{"compound": "TiMo5Ir2", "space_group": "P-4m2", "method": "vdW-DF", "theoretical band gap [eV]": 0.0}
{"compound": "LaLiSTe", "space_group": "R-3m", "method": "GGA-PBEsol", "theoretical band gap [eV]": 2.1}
{"compound": "WMoRu2", "space_group": "Cmmm", "method": "r²SCAN", "theoretical band gap [eV]": 0.0}
{"compound": "ScGaAlN3", "space_group": "Imm2", "system": "-3% (001) biaxial strain, out-of-plane dimension fixed", "method": "B1WC", "theoretical band gap [eV]": 2.6}
{"compound": "Ga2Al3PN4", "space_group": "R3m", "method": "HISS", "theoretical band gap [eV]": 0.0}
{"compound": "InPS3Se", "space_group": "P1", "system": "uniaxial [001] strain of +1.5%", "method": "evGW@r2SCAN", "theoretical band gap [eV]": 3.8}
{"compound": "BaSr3N4Cl2", "space_group": "P1", "method": "HSE", "remark": "doubtful: a missing or small moment may come from starting with too little spin, or none", "theoretical band gap [eV]": 0.0}
{"compound": "Li6AsSb", "space_group": "P-6m2", "method": "HSE", "theoretical band gap [eV]": 0.9}
{"compound": "Li2ThGeSe4", "space_group": "P2/m", "system": "with the lattice vectors of Li2ThSnSe4", "method": "HSE", "theoretical band gap [eV]": 1.9}
{"compound": "ZrNb2C2", "space_group": "R-3m", "method": "HSE03", "theoretical band gap [eV]": 0.0}
{"compound": "Cd3BeSe4", "space_group": "R3m", "method": "r²SCAN", "theoretical band gap [eV]": 1.3}
{"compound": "Cd2HgZn2S5", "space_group": "R3m", "method": "HSE", "theoretical band gap [eV]": 1.7}
{"compound": "TiIrPtAu", "space_group": "Pmmm", "system": "with the lattice vectors of TiIrPtNi", "method": "HSE", "theoretical band gap [eV]": 0.0}
{"compound": "Ba2Se3", "space_group": "P-1", "method": "HSE", "theoretical band gap [eV]": 2.1}
{"compound": "Zr3S2Se4", "space_group": "R3", "system": "uniaxial [0001] strain of -1%", "method": "r2SCAN+rVV10", "theoretical band gap [eV]": 0.7}
{"compound": "zinc blende InP", "space_group": "F-43m", "system": "uniaxial [110] strain of +0.8%", "method": "HSE", "theoretical band gap [eV]": 1.3, "experimental value": "unstrained InP (cubic (-43m), F-43m): band gap = 1.35 eV"}